Calculated properties

compound  space group  system  functional  remark  result
vapor-phase elimination of atomic H from NH2F to give NHF  -  -  r²SCAN-D4//ωB97X-D3(BJ)  not checked against measurements  bond dissociation energy at 0 K 3.60 eV
the aqueous equilibrium [Ce(H2O)9]⁴⁺ + H3SiO4⁻ ⇌ [Ce(H3SiO4)(H2O)7]³⁺ + 2 H2O  -  ligand, in any protonation state: silicate  PBE0-D3(BJ)/SMD//B3LYP-D4 with 12 explicit outer waters  the same calculation in ωB97M-V/SMD missed its lab check; the method's mean absolute error on like measurements is 2.2 log units  log10 K_assoc at T = 25 °C 10.5
the gas-phase dissociation SnMe(OH) → Sn(OH) + CH3  -  -  CCSD(T)//ωB97X-D3(BJ)  not checked against measurements  bond dissociation energy at 0 K 2.47 eV
ionization of the monoanion [VO2Cl(OH)]⁻ to the dianion [VO3Cl]²⁻ and H⁺ in aqueous media  -  -  DLPNO-CCSD(T)/CBS//B3LYP-D4 plus ωB97M-V/SMD solvation with no outer waters and a literature proton hydration energy  the same calculation in ωB97M-V/SMD missed its lab check; the method's mean absolute error on like measurements is 4.4 log units; a large T1 diagnostic  −log Ka at 25 °C 13.6
process e⁻ + SnCl2(NH3) → SnCl(NH3)⁻ + Cl (DEA, gas phase, product anion as loosely associated fragments)  -  -  r²SCAN-D4//ωB97X-D3(BJ)  not checked against measurements  thermochemical threshold at 0 K 3.21 eV
protonolysis reaction MoO2Cl2(g) + N2H4(g) → MoO2(NH2NH)Cl(g) + HCl(g)  -  -  ωB97X-D3(BJ)  -  reaction entropy change ΔS at 298 K and a pressure of 1 bar -15.8 J/(mol K); ZPE contribution to the enthalpy of reaction -11.7 kJ mol⁻¹
metal-to-metal interface of fcc Ir(111) with an interfacial Si dose of 6.9 × 10¹⁴ at/cm²  -  bottom-to-top order, close-packed directions parallel, both leads aligned  RPBE  the same calculation in r2SCAN missed its lab check; an idealized interface  W_sep,min 3.40 J m-2
a-In–Ga–Zn–O with cation ratio In:Ga:Zn = 2:3:1  -  In atom (bonded to 5 O; 3.29 Å from the defect) at an O vacancy (charge +2; the missing O was bonded to 1 In, 1 Ga and 1 Zn; nearest metals In at 2.8 Å, Zn at 2.9 Å, Ga at 3.1 Å, In at 3.3 Å and Ga at 3.5 Å)  DFT-r2SCAN  not checked against measurements; a learned potential made the glass; includes a lasting rearrangement of the glass; without the cell's charged background, about 0.2 eV higher per unit of positive charge; with the core hole its sign may differ  initial-state contribution to the In 1s binding energy shift from the average over In atoms in the defect-free film 0.26 eV; initial-state chemical shift of the In 1s XPS binding energy from the same atom's defect-free value 0.33 eV
a-In–Ga–Zn–O with cation ratio In:Ga:Zn = 1:3:2  -  Zn atom (neighbours O at 1.92, 1.95, 1.98 and 2.02 Å; nearest metal Zn at 2.88 Å), undefected host, quenched structure no. 3  DFT-r2SCAN  not checked against measurements; a learned potential made the glass  initial-state contribution to the Zn 1s binding energy shift from the average over Zn atoms in the defect-free film 0.04 eV
bare W(110)  -  reaction Mo(NtBu)2(NMe2)2 → Mo(NtBu)(NMe2)2* + NtBu* (Mo(NtBu)2(NMe2)2 = bis(tert-butylimido)bis(dimethylamido)molybdenum) at a full inhibitor layer of aniline (bound by aniline → C6H6N* + ½ H2; 2.0 per nm²), 1.48 nm² cell  optB88-vdW//r²SCAN+rVV10  not checked against measurements  reaction energy before product desorption, relative to the separated reactants -1.17 eV
a bilayer of α-In2Se3 (fourfold side down) on α-In2Se3 (fourfold side up) sliding from AcBbA BcCaB to AcBbA CaAbC stacking  -  under a vertical pressure of 2 GPa, sites lettered from the bottom, anions in capitals  r²SCAN+rVV10  not checked against measurements  magnitude of the electrostatic potential step across a lone α-In2Se3 layer on this lattice 1.364 V
Al/Pt-terminated B20 PtAl(100) with a flat, clean surface  -  cut with its top layer 0.92 Å above the next (Al/Pt) layer, termination variant 1, primitive surface cell  PBEsol with spin–orbit coupling + Boltzmann transport  the same calculation in r2SCAN missed its lab check on pure metals; leaves out conduction by topological surface states  non-specularity 1 − p of electron scattering (0 if specular) 0.363; dρ/d(1/t) per surface in the thick-film limit, averaged over transport directions 24.71 μΩ cm nm; excess resistivity–thickness product per surface in the thick-film limit, along the less resistive of two orthogonal in-plane directions 23.40 μΩ cm nm; Δρ·d per surface (thick-film limit, current along the higher-resistivity of two orthogonal in-plane axes) 26.04 μΩ cm nm; pre-relaxation diffuseness 1 - p of electron scattering (0 if perfectly specular) 0.341; resistivity increase due to surface scattering times film thickness, per surface, for thick films with specularity set to zero 68.01 μΩ cm nm
acetic acid adsorbed on hydroxylated monoclinic HfO2(001), with 7.6 bridging OH per nm²  -  non-dissociative adsorption, θ = 0.95 nm⁻²  r²SCAN+rVV10  at best metastable, as a reacted form is lower in r2SCAN+rVV10  Bader charge on the adsorbate (net, positive for electron loss) 0.00 e; VL shift upon adsorption -0.57 eV
gas-phase dissociation TiCl3(OEt)⁺ → TiCl3 + OEt⁺ (rearranged)  -  -  ωB97M-V//ωB97X-D3(BJ)  not checked against measurements; the ion is at best metastable  energy of dissociation at 0 K -0.26 eV
a-In–Ga–Zn–O with cation ratio In:Ga:Zn = 3:1:1  -  Ga atom (bonded to 4 O; 3.59 Å from the defect) at an O vacancy (charge 0; the missing O was bonded to 2 In and 2 Zn; nearest metals In at 1.7 Å, Zn at 2.1 Å, In at 2.2 Å, Zn at 2.6 Å and Ga at 3.2 Å)  DFT-r2SCAN  not checked against measurements; a learned potential made the glass; with the core hole its sign may differ  initial-state contribution to the Ga 1s binding energy shift from the average over Ga atoms in the defect-free film 0.16 eV; initial-state chemical shift of the Ga 1s XPS binding energy from the same atom's defect-free value 0.06 eV
Dy2O3  Ia-3  interstitial Cu, in the growth that favours it most, with chemical potentials relative to the elements of 0 eV for Cu  r²SCAN with HSE06 band edges  a lower state may be missing; the guest's 4f shell is frozen; not checked against measurements  defect formation energy at the valence band maximum (q = +3) -2.57 eV; defect formation energy at the valence band maximum (q = +2) -1.89 eV; defect formation energy at the valence band maximum (q = +1) -0.54 eV; defect formation energy at the valence band maximum (q = -1) 8.79 eV; formation energy ΔEf with the Fermi level at the center of the bandgap 2.18 eV